DFT results

- niobium nitride (NbN) (space group P-6m2), interstitial F atom (F_{i}), most favorable position, F surrounded by 3 Nb and 6 N atoms: r²SCAN minimum F-Nb distance 1.94 Å, minimum F-N distance 2.35 Å, d(F–nearest ideal Nb site) 1.72 Å